ordered PdGeTe0.5Se0.5 (space group No. 4) by DFT-LDA => density of states within about 0.4 eV of the Fermi level 0.319 states/eV per atom
Nb4VB6 (space group Cmmm) by DFT (PBEsol) => density of states within about 0.4 eV of the Fermi level 0.332 states/eV per atom
W3NbS7Se (space group No. 156), P = 1 GPa by rev-vdW-DF2 => density of states within about 0.4 eV of the Fermi level 0.218 states/eV per atom
Co5CuTi6 (space group Cmmm), -1% biaxial strain in the (100) plane by DFT (PBEsol) => density of states within about 0.4 eV of the Fermi level 1.122 states/eV per atom, spin polarisation near the Fermi level 10.19 %, largest spin moment on one atom 0.721 μB, energy relative to the unstrained cell 2.107 meV/atom, mean in-plane stress, positive in tension -2.446 GPa
copper germanium sulphide (Cu2GeS3) (space group No. 8), Imm2-type ordering by SCAN => density of states within about 0.4 eV of the Fermi level 0.120 states/eV per atom
Sn3Cu6AuNi2 (space group No. 44), P = 20 GPa by DFT (PBEsol) => density of states within about 0.4 eV of the Fermi level 0.360 states/eV per atom
Ca3FeRuO8 (space group R3m) by r2SCAN meta-GGA => density of states within about 0.4 eV of the Fermi level 0.329 states/eV per atom, spin polarisation near the Fermi level 0.88 %, largest spin moment on one atom 3.207 μB
CoMo15 (space group No. 221), +0.75% uniaxial deformation along [111] by DFT (PBEsol) => density of states within about 0.4 eV of the Fermi level 0.801 states/eV per atom, spin polarisation near the Fermi level -3.70 %, largest spin moment on one atom 1.238 μB, energy relative to the unstrained cell 0.701 meV/atom, uniaxial stress, positive in tension 2.085 GPa
IrUSi (space group No. 62), +1.5% (001) biaxial strain, out-of-plane dimension fixed by DFT (PBEsol) => density of states within about 0.4 eV of the Fermi level 1.771 states/eV per atom, spin polarisation near the Fermi level 44.75 %, largest spin moment on one atom 1.037 μB, energy relative to the unstrained cell 9.620 meV/atom, mean in-plane stress, positive in tension 5.524 GPa
PtSn2NbSe8 (space group No. 10), in the NbSn2PtS8 lattice by r2SCAN+D3(BJ) => density of states within about 0.4 eV of the Fermi level 0.305 states/eV per atom
ordered In0.5Ga0.5Al2NAs2 (space group No. 12) by mBEEF => density of states within about 0.4 eV of the Fermi level 0.220 states/eV per atom
ReMo3Se4Te4 (space group No. 6), +1% uniaxial deformation along [010] by SCAN => density of states within about 0.4 eV of the Fermi level 0.287 states/eV per atom
NbMoS4 (space group No. 51) by r2SCAN+D3(BJ) => density of states within about 0.4 eV of the Fermi level 0.485 states/eV per atom, energy relative to the Pmmn order 1.009 meV/atom
ordered La2Zn0.5Cd0.5As4 (space group No. 121), +1% uniaxial deformation along [100] by r2SCAN meta-GGA => density of states within about 0.4 eV of the Fermi level 0.240 states/eV per atom, energy relative to the unstrained cell 0.946 meV/atom, uniaxial stress, positive in tension 1.220 GPa
NpSi3 (space group No. 123) by DFT-LDA => density of states within about 0.4 eV of the Fermi level 1.212 states/eV per atom, largest spin moment on one atom 1.906 μB
Pt2Nb2VS10 (space group No. 164) by r2SCAN+D3(BJ) => density of states within about 0.4 eV of the Fermi level 0.366 states/eV per atom, spin polarisation near the Fermi level 34.91 %, largest spin moment on one atom 1.308 μB